{"compound": "IrAgCuIn", "space_group": "#47", "system": "-2.25% (001) biaxial strain", "method": "r²SCAN", "density of electronic states g(E) within roughly 0.2 eV on either side of the Fermi level [states/eV per atom]": 0.260, "⟨v_F⟩ [10⁵ m/s]": 7.034, "strain energy per atom [meV atom⁻¹]": 14.07, "mean biaxial stress (tension positive) [GPa]": -6.510}
{"compound": "HfNb2N3", "space_group": "#139", "system": "+0.5% (110) biaxial strain", "method": "MACE-MPA-0 (machine-learned potential)", "volume [Å^3/atom]": 11.4}